Task: estimate the r2SCAN with spin–orbit coupling result for n-type carriers in cubic K₂LiAlF₆.
Answer: Seebeck coefficient at 900 K (doping 1e+18 per cm³) -563 μV/K, Seebeck coefficient at 900 K (doping 1e+19 per cm³) -366 μV/K and Seebeck coefficient at 900 K (doping 1e+20 per cm³) -179 μV/K

Task: estimate the r²SCAN result for monoclinic copper(II) fluoride in P2₁/c (300 K).
Answer: frequency below which heat is carried (50%) 83 cm-1 and frequency below which heat is carried (90%) 268 cm-1

Task: estimate the r2SCAN and r2SCAN+rVV10 result for Hf₂Se₃S₃ in Pm.
Answer: refractive indices for light polarised (at θ = 3° from z and φ = 180° from x) 2.338, refractive indices for light polarised (at θ = 87° from z and φ = 0° from x) 2.928 and refractive indices for light polarised (along b) 3.005

Q: What does r2SCAN+rVV10 give for CdCN3H6I3 in Cc?
A: The spontaneous polarisation is 9.2 μC/cm², the switching barrier upper bound is 3.7 meV/atom, the polar well depth upper bound is 2.1 meV/atom, the ideal switching field upper bound is 14.7 MV/cm and the non-polar reference's energy above the crystal is 2.1 meV/atom.